Simulation summary

Within r²SCAN and r²SCAN+rVV10, orthorhombic As2S5 (Fdd2) is found to have an ε(0) of 8.
Within HSE06 with spin–orbit coupling, holes in the valence band of rhombohedral Ba2Sr(AsO4)2 (R-3m) is found to have a (S²σ/τ)_max at T = 300 K of 13 ×10¹⁰ W/(m K² s), a (S²σ/τ)_max at T = 600 K of 20 ×10¹⁰ W/(m K² s) and a (S²σ/τ)_max at T = 900 K of 20 ×10¹⁰ W/(m K² s).
triclinic CuC2NH2Br (P-1) was studied in r²SCAN with spin–orbit coupling (remark: The undoped crystal's own electrons and holes change the coefficient by 10 μV/K or more up to 10¹⁹ per cm³ at 900 K, and the second set's often at heavier doping and lower temperature too. Those values hang on the gap, and on giving electrons and holes the same relaxation time. r2SCAN usually makes a gap too narrow. HSE06 gives these bands a gap of 2.04 eV), where its intrinsic carrier concentration at 600 K equals 5.3e+16 cm^-3 and its intrinsic carrier concentration at 900 K equals 2.5e+18 cm^-3.
Within r²SCAN and r²SCAN+rVV10, Bi2TeS2 (R3m) (remark: signs depend on the cell's orientation) is found to have a bare electronic contribution to r33 of -2.64 pm/V, a bare electronic contribution to r51 of -3.23 pm/V, a bare electronic contribution to r22 of -4.00 pm/V and a bare electronic contribution to r13 of -1.94 pm/V.
monoclinic ZrTi2O6 (Cm) was studied in r2SCAN, where its optical dielectric constant equals 5.39, its ionic permittivity equals 29.0, its refractive index equals 2.32, its birefringence Δn equals 0.114, its reflectivity below the band gap equals 0.158 and its high-frequency polarizability α∞ equals 14.8 Å³ per formula unit.
Within r2SCAN, monoclinic SrCa5O6 (C2/m) (T = 300 K) is found to have a third-order anharmonic force in classically sampled thermal configurations as a percent of the harmonic force of 14 and a percent of heat-carrying phonon scattering due to four-phonon processes of 7.
Cs2RbIrCl6 (Fm-3m) was studied in r²SCAN+rVV10, where its mean Cs on-site force constant equals 15 N/m, its mean Rb on-site force constant equals 60 N/m, its mean Ir on-site force constant equals 378 N/m and its mean Cl on-site force constant equals 89 N/m.
Within r²SCAN+rVV10, orthorhombic ordered MgSe0.75S0.25 (Pmn2_1) is found to have a Ps of 51.5 μC/cm2, a ferroelectric switching barrier (upper bound) of 46.0 meV/atom, a potential-well depth of the polar phase (upper limit) of 38.7 meV/atom, an upper limit of the intrinsic coercive field of 19.6 MV/cm and an E_nonpolar − E_polar of 38.7 meV/atom.